Calculated properties

- Ti in place of one Rh atom 4.0 Å below the Rh(110) surface: RPBE on rescaled rev-vdW-DF2 geometries (remark: the same calculation in rev-vdW-DF2 missed its lab check on pure metals) formation energy of substitutional Ti on the Rh site (referenced to the elemental solids) -2.51 eV, energy change on moving the impurity to this site from an equivalent site 5.2 Å below the surface -0.09 eV
- one Hf-for-Si substitution 4.4 Å deep in tetragonal MoSi2(112) with Si termination: r2SCAN+rVV10 on rescaled rev-vdW-DF2 geometries (remark: the same calculation in rev-vdW-DF2 missed its lab check on pure metals) formation energy of substitutional Hf on the Si site (referenced to the elemental solids) 1.15 eV
- Cl in place of one Si atom 5.0 Å below the Ni/Si-terminated NiSi(010) surface, axes b < a < c: r2SCAN+rVV10 on rescaled rev-vdW-DF2 geometries (remark: the same calculation in rev-vdW-DF2 missed its lab check on pure metals) substitution energy of Cl for Si (Cl referenced to gas-phase HCl minus ½ H2, Si to solid Si) 3.23 eV
- Ti in place of one Mo atom in the top plane of the Mo(110) surface: r2SCAN+rVV10 on rescaled rev-vdW-DF2 geometries (remark: the same calculation in rev-vdW-DF2 missed its lab check on pure metals) formation energy of substitutional Ti on the Mo site (referenced to the elemental solids) -1.03 eV, energy change on moving the impurity to this site from an equivalent site 4.4 Å below the surface -0.10 eV
- P_Si defect in the terminating Si plane of the C54 TiSi2(111) surface, a < b < c setting: BEEF-vdW on rescaled rev-vdW-DF2 geometries (remark: the same calculation in rev-vdW-DF2 missed its lab check on pure metals; the clean surface is partly reconstructed) E_subst for P replacing Si, with μ(P) = E(PH3, gas) − (3/2)E(H2, gas) and μ(Si) = E(solid Si) per atom -0.80 eV, energy change on moving the impurity to this site from an equivalent site 4.4 Å below the surface -0.37 eV
- Ta substituting for one Ir atom at a depth of 1.8 Å in Ir(100): rev-vdW-DF2 (remark: this method missed its lab check on pure metals; the real surface reconstructs, unlike this one) formation energy of substitutional Ta on the Ir site (referenced to the elemental solids) -2.43 eV, energy change on moving the impurity to this site from an equivalent site 3.8 Å below the surface -0.51 eV
- As_Ti in Al3Ti(110) (Al-terminated, site depth 4.0 Å), off-site relaxation of As: RPBE on rescaled rev-vdW-DF2 geometries (remark: the same calculation in rev-vdW-DF2 missed its lab check on pure metals) E_subst for As replacing Ti, with μ(As) = E(AsH3, gas) − (3/2)E(H2, gas) and μ(Ti) = E(solid Ti) per atom 1.41 eV